First-principles data

Crystal, Symmetry, Theory, Remark, Magnetic moment [μB/atom]
Mo2TcGe3Si3, P2_12_12_1, r²SCAN, -, 0.00
MnIrSi2, Fm-3m, r²SCAN, -, 0.00
Sc2S3, R-3c, r²SCAN, -, 0.00
Cs2Pd3, R-3m, r²SCAN, -, 0.00
Li26YAu27, Pm-3m, r²SCAN, -, 0.00
MgAl3As3Te, P3m1, r2SCAN+rVV10, -, 0.00
Ta3NbSi2, Cmmm, r²SCAN, -, 0.00
NaLiCr2O7, Cmcm, r2SCAN+rVV10, -, 0.00
Ga31ZrO48, Cm, r²SCAN, -, 0.00
TlMo(PO4)3, R-3, r²SCAN, -, 0.00
Co6Sn2N, Fm-3m, r²SCAN, -, 0.53
K2Sr3Ti4O11F2, I4/mmm, r2SCAN+rVV10, -, 0.00
CaCuAl, Imma, r²SCAN, -, 0.00
Cd3(BO3)2, R-3c, r²SCAN, -, 0.00
PdV2F12, R-3, r2SCAN+U+rVV10, -, 0.00
Ti2PtB3, P-3m1, r²SCAN, -, 0.00
In31Bi29O, P1, r2SCAN+rVV10, -, 0.00
RaBaPt, R-3m, r2SCAN+rVV10, -, 0.00
BeAl4GeN6, P2_1, HSEsol, -, 0.00
Mg3Rh2Pt2Hg2H, I4/mmm, GGA-PBEsol, -, 0.00
TlGa2N3, Cmc2_1, r²SCAN, -, 0.00
Pd2AuGa, P4/mbm, r²SCAN, -, 0.00
K3TeI, R3c, r2SCAN+rVV10, -, 0.00
IrPbSnGe, P21/c, r²SCAN, -, 0.00
ThMo6Se8, R-3, r²SCAN, -, 0.00
Ca7CdO8, P4/mmm, r²SCAN, -, 0.00
Sr2Mg3Se5, P2/m, r2SCAN+rVV10, -, 0.00
Tl3PaF8, I4/mcm, PBE0, -, 0.00
CaScMg7Sn, Cmcm, r²SCAN, -, 0.00
CeTbSe3, R3c, r²SCAN, 4f moments left out, 0.00
LiVF6, P-31c, r2SCAN+U+rVV10, -, 0.00
BPSeS2, P-1, r2SCAN+rVV10, -, 0.00